DFT results

bare W(110) versus amorphous Si$_{3}$N$_{4}$ with 4.3 NH$_{2}$ and 4.3 NH per nm², initial uptake of trichloro(cyclopentadienyl)hafnium after the inhibitor bis(dimethylamino)dimethylsilane (100 Pa; a layer with a one-molecule gap in each cell wherever it stays), precursor partial pressure 10 Pa
functional: transition-state theory on optB88-vdW//r2SCAN+rVV10 (no better than guessing on published processes)
remark: r2SCAN+rVV10 missed its lab check on sticking probabilities; first steps on ideal surfaces, not a film's selectivity; one patch of a glass that a learned potential made; the slab has a lower form; this approach missed its lab check on selectivity; uptake on W(110) may be too high
log10 of the uptake rate ratio of W(110) to Si$_{3}$N$_{4}$ at 150 °C: 0.4
log10 of the uptake rate ratio of W(110) to Si$_{3}$N$_{4}$ at 250 °C: 1.5
log10 of the uptake rate ratio of W(110) to Si$_{3}$N$_{4}$ at 350 °C: 2.3

β-trisilicon tetranitride, Ge$_{\mathrm{Si}}$-O$_{\mathrm{i}}$ pair, charge -1, spin 1/2, about C1 symmetry, nucleus: Si with 4 N at 1.72 to 1.75 Å, 2.98 Å from the atom with the most spin
functional: hybrid DFT (HSE06)
remark: this charge is never the stable one; the isotropic part lacks core polarization
isotropic HFCC of ²⁹Si: 1.32 MHz
anisotropic ²⁹Si hyperfine constant b (A∥ = a + 2b): -0.59 MHz

O vacancy with 2 N in place of 2 O beside it near the interface of amorphous HfO$_{2}$ on amorphous InGaZn$_{4}$O$_{7}$, 0.2 Å into the a-HfO$_{2}$ from interface 1
functional: DFT (r2SCAN)
remark: one site in one model; one charge is only metastable; the glass itself may hold the carrier; the defect moves or rebonds away from this site; the same calculation in HSE06 missed its lab check
thermodynamic transition level ε(+4/+3) relative to the valence band maximum of amorphous InGaZn$_{4}$O$_{7}$: 1.59 eV
thermodynamic transition level ε(+4/+1) relative to the valence band maximum of amorphous InGaZn$_{4}$O$_{7}$: 1.47 eV
thermodynamic transition level ε(+3/+2) relative to the valence band maximum of amorphous InGaZn$_{4}$O$_{7}$: 1.59 eV

Co substituting for Al at the Σ5 (310)[001] symmetric tilt grain boundary in CsCl-type RuAl, 1.18 solute atoms per nm²
functional: r2SCAN + Landauer transport
remark: this method missed its lab check on pure metals' clean boundaries; the functionals differ widely on the added resistance; what a magnetic solute adds depends strongly on the functional; may not be converged
increase in resistance-area product over the clean boundary: 0.14 fΩ m²
area-specific resistance: 2.53 fΩ m²
mean electron reflection probability: 76.8 %
Landauer conductance per unit cross-sectional area: 0.3032 ×10¹⁵ S/m²